First-principles data

DFT-PBE predicts that Zn4Li4As3P [P-43m] has a mean atomic volume of 17 Å³/atom.